First-principles data

BaSr2O3 [Immm], (100) surface, 3.7 Å film; r2SCAN meta-GGA; calculated min. direct gap 2.262 eV
Ba2HgPSb [P21/m]; HSE06 hybrid DFT; calculated min. direct gap 0.844 eV; harmonic average of the effective mass of holes over crystal directions 0.168 m_e
In2AlAs3 [Imm2], (010) surface, 6.3 Å film; r2SCAN meta-GGA; calculated min. direct gap 1.247 eV
Ag2ClBr [I-42d]; DFT-LDA; calculated min. direct gap 0.861 eV
MgCa2S3 [#71], (010) facet, 13.8 Å film; GW (G0W0@PBEsol); calculated min. direct gap 4.689 eV
CsHO [Pnma], (100) surface, 4.4 Å film; r2SCAN+rVV10; calculated min. direct gap 3.345 eV
chalcopyrite lithium aluminum ditelluride, (110) facet, 6.7 Å film; DFT (PBEsol); calculated min. direct gap 1.783 eV
PbF3, (001) film, about 9 Å thick; HSE06 hybrid DFT; calculated min. direct gap 4.090 eV
PdRb2H4 [#136], (100) facet, 5.8 Å film; HISS; calculated min. direct gap 4.575 eV
Sc4GeO8 [#12], (100) facet, 15.1 Å film; HSEsol; calculated min. direct gap 4.919 eV
RaAs2O6 [#162], (10-11) facet, 7.0 Å film; HSE06 hybrid DFT; calculated min. direct gap 5.053 eV
CaAuSb, (10-10) film, about 8 Å thick; N12-SX; calculated min. direct gap 0.607 eV